First-principles data

formula	space group	case	method	remark	result
Cl–Si(100)(2×1) with one Si–Cl bond per dimer atom	-	S atom (bonded to 2 Si of the surface) of adsorbed atomic S, coverage 0.85 per nm²	r²SCAN ΔSCF on r²SCAN+rVV10 geometries	not checked against measurements; a bond of the surface opens	S 2p3/2 chemical shift referenced to the sulfur atom bonded to 2 H in the free H2S molecule -2.75 eV; initial-state contribution to the S 2p3/2 core-level shift relative to S bonded to 2 H in gas-phase H2S 0.71 eV; screening contribution to the S 2p3/2 binding energy shift with respect to S bound to 2 H atoms in gaseous H2S -3.46 eV
m-O2Zr	-	vacancy-assisted diffusion of substitutional Cl on O sites, path: the lowest for long-range travel within one plane, charge +1	DFT-PBEsol	a rival form or path lies close; not checked against measurements	migration volume (positive if pressure raises the barrier) 0.2 Å³; ∂Em/∂ε_biax in the (001) plane, tensile strain positive -17 meV/%; strain derivative of the migration barrier for uniaxial stress along [100] (tensile strain positive) -17 meV/%
Ti substituting for Al at the Σ3 (111)[1-10] symmetric tilt grain boundary in RuAl with the CsCl structure	-	most stable site, one solute atom per 0.62 nm²	DFT-r2SCAN	-	shortest Ti–Ru interatomic distance involving the solute 2.53 Å; shortest Ti–Al interatomic distance involving the solute 3.01 Å; Bader charge on the Ti solute atom 1.45 e; m_Hirshfeld of the Ti solute 0.00 μB; Voronoi volume VV of solute Ti 14.7 Å³
polar orthorhombic (Pca21) ZrO2 with Gd on 12.5% of the cation sites and Ta on 12.5% of the cation sites	-	stress-free, one quasi-random Zr24Gd4Ta4O64 cell, lowest unconstrained path found for polarization reversal in 32 formula units	r²SCAN+rVV10	not checked against measurements; the saddle is unconfirmed	polarization switching barrier 11.1 meV per formula unit
initially bare bixbyite Y2O3(111), after adsorbing 9.3 HF per nm²	-	reaction HF(g) → HF(surface, split or whole), 1.94 nm² cell	HSE06//r²SCAN+rVV10	not checked against measurements; a rebuilt layer, which a real surface needn't reach	avg. reaction energy, zero to current coverage -1.82 eV; average reaction energy from 6.2 per nm² to this coverage -1.25 eV
dissociative electron ionisation of an isolated MgF molecule into Mg⁺, neutral F and 2 outgoing electrons	-	-	CCSD(T)//ωB97X-D3(BJ)	not checked against measurements	thermochemical onset at 0 K 12.13 eV
α-PbO2-type TiO2 with 2 Al for Ti and 2 Cl for O in 8 formula units	-	lowest arrangement found, stress-free	HSE06 on r²SCAN+rVV10 geometries	the same calculation in r2SCAN+rVV10 missed its lab check; the α-PbO2-type cell is partly reconstructed; these methods wrongly put other TiO2 phases below rutile; the α-PbO2-type cell's phonons weren't tested	total energy with respect to the rutile phase 42.9 meV per formula unit
a-BN (sp²)	-	one Ar atom, at one cell's bottleneck, in a ring of 9 B and 9 N atoms, centred 2.13 Å from the nearest atom of the undisturbed glass, closest contact Ar to N 2.53 Å	r²SCAN+rVV10	not checked against measurements; the glass is a bond-switching model; bonds of the glass change; counted from a lower form of the glass	percolation barrier for diffusion through the glass, measured from the deepest site 1.76 eV
amorphous oxide with a metal composition of In:Ga:Zn = 2:3:1	-	O atom (bonded to 2 Ga and 1 Zn; 2.48 Å from the defect) at an O vacancy holding one H (charge -1; as H on metal; the missing O was bonded to 1 In and 2 Ga; nearest metals Ga at 1.8 Å, Ga at 1.8 Å, In at 2.1 Å, Ga at 3.6 Å and Ga at 3.6 Å)	HSE06 on r²SCAN geometries	such values missed their lab check; a learned potential made the glass; it may ionize in a larger cell; metals trap two of the electrons, and in HSE06 such forms are almost never as stable as charge +1; the sign means little, as η is near 1	NQCC C_Q for ¹⁷O 5.24 MHz
H-transfer step from adsorbed (CH3)2NNH2 to the Mo(110) surface, (CH3)2NNH2* → CH3N(CH2)NH2* + H*	-	-	optB88-vdW//rev-vdW-DF2	not checked against measurements	ΔE of reaction with adsorbates at infinite separation -0.68 eV
the reaction CNH* → CN* + H* on Si-terminated Mo3Si(110)	-	-	RPBE//rev-vdW-DF2	not checked against measurements	ΔE of reaction with adsorbates at infinite separation 0.63 eV
hydrogen interstitial defect in a-In-Ga-O, In/Ga = 1/2	-	mean over sites, Fermi level at the conduction band minimum, against ½H2	DFT-r2SCAN	a learned potential made the glass; not checked against measurements	defect formation energy E^f[X^q] for q = +1 -0.69 eV; formation energy E_f of the -1 charge state (-1 state restricted to the hydride) 1.13 eV
random bcc Mo0.917Nb0.083 at a shear displacement of b/2 on the (110) plane (b = 1/2[1-11])	-	without segregation	RPBE on r²SCAN geometries	not checked against measurements	E_GSF 1422 mJ/m²
YPt2Si	Pnma	r2SCAN structure, axes c < b < a	DFT-PBEsol	-	areal ballistic conductance for transport normal to the (001) plane 0.344 ×10¹⁵ S/m²; areal ballistic conductance for transport normal to the (100) plane 0.250 ×10¹⁵ S/m²; areal ballistic conductance for transport normal to the (010) plane 0.362 ×10¹⁵ S/m²; areal ballistic conductance for transport normal to the (110) plane 0.303 ×10¹⁵ S/m²; areal ballistic conductance for transport normal to the (101) plane 0.311 ×10¹⁵ S/m²; areal ballistic conductance for transport normal to the (011) plane 0.333 ×10¹⁵ S/m²
tetragonal polymorph of ZrO2 (P42/nmc) with cerium replacing 12.5% of the host cations	-	stress-free, one quasi-random Zr28Ce4O64 cell	r²SCAN+rVV10	-	cell volume divided by the number of cation sites 34.37 Å³
reaction Ir(EtCp)(chd)(g) + 9/2 CH3CH(CH3)OH(g) → Ir(s) + 9/2 CH3C(CH3)O(g) + 13/2 C2H4(g)	-	chd: 1,3-cyclohexadiene	ωB97M(2) with measured sublimation enthalpies	the same calculation in ωB97M-V missed its lab check	ΔH_298K for the reaction 5.14 eV